gas-phase dissociation YCl3(NHMe2) → YCl2(NHMe2) + Cl
functional: B2GP-PLYP-D3(BJ)//ωB97X-D3(BJ)
remark: not checked against measurements
0 K bond dissociation energy: 5.76 eV

the gas-phase dissociation WF5(OH) → WF4(OH) + F
functional: B2GP-PLYP-D3(BJ)//ωB97X-D3(BJ)
remark: not checked against measurements
0 K bond dissociation energy: 4.82 eV

the gas-phase dissociation Hf(NCO)3 → Hf(NCO)2 + NCO
functional: ωB97M-V//ωB97X-D3(BJ)
remark: not checked against measurements
0 K bond dissociation energy: 5.20 eV

gas-phase dissociation Al(allyl)Me2 → AlMe2 + allyl
functional: PBE0-D3(BJ)//ωB97X-D3(BJ)
remark: not checked against measurements
0 K bond dissociation energy: 2.79 eV

reaction SnHCl(g) → SnH(g) + Cl(g)
functional: CCSD(T)//ωB97X-D3(BJ)
remark: not checked against measurements
0 K bond dissociation energy: 3.81 eV

gas-phase dissociation NbCl4(SMe) → NbCl3(SMe) + Cl
functional: ωB97M-V//ωB97X-D3(BJ)
remark: not checked against measurements
0 K bond dissociation energy: 2.80 eV

the gas-phase dissociation AlH2(NEtMe) → AlH(NEtMe) + H
functional: CCSD(T)//ωB97X-D3(BJ)
remark: not checked against measurements
0 K bond dissociation energy: 3.67 eV

the gas-phase dissociation Y(MeCp) → Y + MeCp
functional: ωB97M-V//ωB97X-D3(BJ)
remark: not checked against measurements; a ground state's spin is unsure; an atom's spin-orbit lowering may be too small
0 K bond dissociation energy: 3.98 eV

the gas-phase dissociation Si(OMe)2(OiPr) → Si(OMe)(OiPr) + OCH3
functional: PBE0-D3(BJ)//ωB97X-D3(BJ)
remark: not checked against measurements
0 K bond dissociation energy: 2.77 eV

loss of SiH3O from SiH2(OSiH3) to give SiH2 in the gas phase
functional: PBE0-D3(BJ)//ωB97X-D3(BJ)
remark: not checked against measurements
0 K bond dissociation energy: 4.50 eV

gas-phase dissociation GaH(OMe)2 → Ga(OMe)2 + H
functional: B2GP-PLYP-D3(BJ)//ωB97X-D3(BJ)
remark: not checked against measurements
0 K bond dissociation energy: 3.33 eV

the gas-phase dissociation IrO2I2 → IrO2I + I
functional: CCSD(T)//ωB97X-D3(BJ)
remark: not checked against measurements; some of this molecule's thresholds have a large triples correction
0 K bond dissociation energy: 0.33 eV

reaction SiO(OH)(g) → Si(OH)(g) + O(g)
functional: r2SCAN-D4//ωB97X-D3(BJ)
remark: not checked against measurements
0 K bond dissociation energy: 5.91 eV

reaction AsOF3(g) → AsOF2(g) + F(g)
functional: r2SCAN-D4//ωB97X-D3(BJ)
remark: not checked against measurements
0 K bond dissociation energy: 4.21 eV

gas-phase dissociation Me2NNH2 → CH3NNH2 + CH3, parent molecule: 1,1-dimethylhydrazine
functional: CCSD(T)//ωB97X-D3(BJ)
remark: not checked against measurements
0 K bond dissociation energy: 2.71 eV

gas-phase dissociation Ni(dmap)2 → Ni(dmap) + dmap, dmap: 1-dimethylamino-2-propoxo
functional: ωB97M-V//ωB97X-D3(BJ)
remark: not checked against measurements; the double hybrid and the other functionals disagree
0 K bond dissociation energy: 4.51 eV

reaction FeOBr(g) → FeBr(g) + O(g)
functional: r2SCAN-D4//ωB97X-D3(BJ)
remark: not checked against measurements; a ground state's spin is unsure
0 K bond dissociation energy: 5.11 eV

gas-phase dissociation ZrCp(NMe2)2 → Zr(NMe2)2 + Cp
functional: r2SCAN-D4//ωB97X-D3(BJ)
remark: not checked against measurements; a ground state's spin is unsure
0 K bond dissociation energy: 4.26 eV

reaction ZrCl(OH)(g) → Zr(OH)(g) + Cl(g)
functional: PBE0-D3(BJ)//ωB97X-D3(BJ)
remark: not checked against measurements; a ground state's spin is unsure
0 K bond dissociation energy: 5.37 eV

reaction CHF2O(g) → COF2(g) + H(g), parent molecule: difluoromethoxy radical
functional: CCSD(T)//ωB97X-D3(BJ)
remark: not checked against measurements
0 K bond dissociation energy: 0.15 eV

the gas-phase dissociation ZrCl(NH2)3 → Zr(NH2)3 + Cl
functional: PBE0-D3(BJ)//ωB97X-D3(BJ)
remark: not checked against measurements
0 K bond dissociation energy: 5.16 eV

reaction RuOCl2(g) → RuCl2(g) + O(g)
functional: r2SCAN-D4//ωB97X-D3(BJ)
remark: not checked against measurements; a ground state's spin is unsure
0 K bond dissociation energy: 4.60 eV

gas-phase dissociation RhCp(SMe2) → RhCp + Me2S
functional: r2SCAN-D4//ωB97X-D3(BJ)
remark: not checked against measurements; a ground state's spin is unsure
0 K bond dissociation energy: 1.56 eV

gas-phase dissociation BuPO3H2 → CH3CH2CH2CH2PO2OH + H, parent molecule: butylphosphonic acid
functional: r2SCAN-D4//ωB97X-D3(BJ)
remark: not checked against measurements
0 K bond dissociation energy: 4.42 eV

the gas-phase dissociation VO(OiPr)3 → VO(OiPr)2 + OiPr
functional: PBE0-D3(BJ)//ωB97X-D3(BJ)
remark: not checked against measurements
0 K bond dissociation energy: 3.58 eV

gas-phase dissociation SiF2(OMe) → SiF2 + OCH3
functional: r2SCAN-D4//ωB97X-D3(BJ)
remark: not checked against measurements
0 K bond dissociation energy: 2.97 eV

gas-phase dissociation CF3C≡CH → CF2CCH + F, parent molecule: 3,3,3-trifluoropropyne
functional: B2GP-PLYP-D3(BJ)//ωB97X-D3(BJ)
remark: not checked against measurements
0 K bond dissociation energy: 4.93 eV

loss of CO from IrI(CO)2 to give IrI(CO) in the gas phase
functional: ωB97M-V//ωB97X-D3(BJ)
remark: not checked against measurements; unsure, as CCSD(T) disagrees; includes a large, rough spin-orbit shift; a ground state's spin is unsure
0 K bond dissociation energy: 2.19 eV

reaction SiCl2(C2H4)(g) → SiCl(C2H4)(g) + Cl(g)
functional: ωB97M-V//ωB97X-D3(BJ)
remark: not checked against measurements
0 K bond dissociation energy: 4.55 eV

gas-phase dissociation Se(SiMe3)Cl → SeCl + SiMe3
functional: B2GP-PLYP-D3(BJ)//ωB97X-D3(BJ)
remark: not checked against measurements
0 K bond dissociation energy: 3.38 eV

gas-phase dissociation Zr(vinyl)4 → Zr(vinyl)3 + C2H3
functional: B2GP-PLYP-D3(BJ)//ωB97X-D3(BJ)
remark: not checked against measurements
0 K bond dissociation energy: 3.33 eV

gas-phase dissociation SnMe3(dmae) → SnMe2(dmae) + CH3, dmae: 2-dimethylaminoethoxo
functional: PBE0-D3(BJ)//ωB97X-D3(BJ)
remark: not checked against measurements
0 K bond dissociation energy: 2.68 eV